Ti6ZnSb2 (space group P-62m)
functional: DFT (r2SCAN)
remark: metallic, and in good metals electrons carry most of the heat
κ_e (Wiedemann–Franz, 300 K): 14 W/(m·K)
Pugh's ratio B/G: 1.90
speed of longitudinal sound waves: 5.82 km/s
transverse acoustic velocity: 3.23 km/s
average acoustic velocity: 3.60 km/s
characteristic Debye temperature Θ: 409 K
glass limit of κ_lat: 1.0 W/(m·K)

BaGa2As2O7 (space group R32)
functional: DFT (r2SCAN)
ab-plane effective electron mass: 1.4 m_e
m_e* along c: 7.8 m_e